DFT results

Ag3Nd2CsTe5 in Cmcm, no. 63 was studied in r2SCAN+rVV10, where its Cs-site V_zz equals 3.67 ×10²¹ V/m², its EFG asymmetry parameter η at the Cs site equals 0.76, its Cs quadrupolar coupling magnitude equals 0.304 MHz and its highest ν_NQR(Cs) equals 0.061 MHz.
Ra2LuB2O6Cl in P21/m, no. 11 was studied in DFT-r2SCAN, where its Cl quadrupolar coupling magnitude equals 2.26 MHz and its highest ν_NQR(Cl) equals 1.28 MHz.
Within DFT-r2SCAN, Sn4RuLi in I4/mcm, no. 140 is found to have a Li–Ru nearest-neighbor distance of 2.79 angstrom and a Ru–Sn nearest-neighbor distance of 2.80 angstrom.
K3SnAs3 in Cm was studied in r2SCAN+rVV10, where its Re ε_r at 633 nm wavelength equals 9.3 and its imaginary part of the relative permittivity at 633 nm equals 2.9.
Be2CsH5 in P4132, no. 213 was studied in DFT-r2SCAN, where its E_f equals -0.26 eV/atom.
Sn4PaS7 in Cm, no. 8 was studied in r2SCAN+rVV10, where its volume equals 25.8 Å3/atom.
Within DFT-r2SCAN, ZnCu15 in P4/mmm, no. 123 is found to have a volume of 11.6 Å3/atom.
Within r2SCAN+rVV10, RbGeCl5 in Imm2 is found to have a ΔE(VB1–VB2) of 0.14 eV.